Simulation summary

According to DFT (PBEsol), a (010)-oriented orthorhombic Sc5SbSe4 surface in Immm, No. 71 (9.7 Å thick layer) has a density of states within about 0.2 eV of the Fermi level of 0.663 states/eV per atom.

At the DFT (PBEsol) level, rhombohedral TaTiV3Cu in R3m, No. 160 shows a volume of 14.1 Å³ per atom.

At the DFT (PBEsol) level, rhombohedral Au3ZnSn3 in R-3, No. 148 shows a bulk modulus of 62 GPa.

According to HISS, tetragonal Rb3Mn2Br7 in I4/mmm, No. 139 (remark: not the ground state) has a calculated band gap of 3.76 eV.

According to r2SCAN+SOC, a neutral Hg vacancy in tetragonal ordered Mg0.5Hg0.5Te in P-4m2, No. 115 (32-atom supercell, elemental reference states) (remark: doubtful) has a formation energy of 2.00 eV.

According to r2SCAN+rVV10, a Ge-on-P substitution (site 1 of 6) in rhombohedral In4Ga3P6As in R3m, No. 160 (substitution level 1/18) (remark: doubtful: the moment doesn't fit the electron count, so bands are partly filled on this k-mesh) has a net spin moment of the cell of 0.545 μB and a largest spin moment on one atom of 0.055 μB.

According to BEEF-vdW, a Pd-on-Ir substitution (next to 4 Ir, 6 Ta and 2 W) in orthorhombic Ta3WIr4 in Pmmm, No. 47 (substitution level 1/16) has a density of states within about 0.4 eV of the Fermi level of 0.639 states/eV per atom.

At the MACE-MPA-0 (machine-learned potential) level, a (010)-oriented monoclinic Sn6AsTe3S2 surface in C2/m, No. 12 (19.1 Å thick layer) shows a surface energy of 0.20 J/m².

At the hybrid DFT (HSE06) level, an Al-on-vanadium substitution in gurimite (Ba3V2O8) (substitution level 1/4) (remark: doubtful: it includes the strain energy of another functional's geometry) shows a substitution energy of 5.27 eV.

At the GAM level, a (0001)-oriented rhombohedral Ti2VMo2 surface in R-3m, No. 166 (4.5 Å thick layer) shows a density of states within about 0.2 eV of the Fermi level of 1.133 states/eV per atom.

According to MACE-MPA-0 (machine-learned potential), tetragonal Zr4N5 in I4/m, No. 87 (remark: without LO-TO splitting) has a highest zone-center phonon frequency of 525 cm⁻¹.

According to DFT (r2SCAN), neutral antisite Zr on the Nb sublattice in hexagonal ZrNbN2 in P63mc, No. 186 (32-atom supercell, elemental reference states) has a formation energy of -1.48 eV.

According to r2SCAN+SOC, GaSnBi in I4mm has a volume of 26.2 Å³ per atom.

According to WC, cubic Li2PtH6 in Fm-3m, No. 225 has a calculated band gap of 2.90 eV.

At the hybrid DFT (HSE06) level, C substituting for O (site 1 of 5) in CaGe2O5 in P-1 (1 in 20) shows a calculated widest gap near the Fermi level of 3.077 eV, a calculated gap between filled and empty levels of 3.077 eV, a net spin moment of the cell of 2 μB and a largest spin moment on one atom of 1.130 μB.

According to RPA@PBEsol, tetragonal TaV3Pd4 in I4mm, No. 107 (remark: doubtful: it includes the strain energy of another functional's geometry) has an energy of mixing from TaPd and VPd in the P4/nmm structure of 0.836 meV/atom.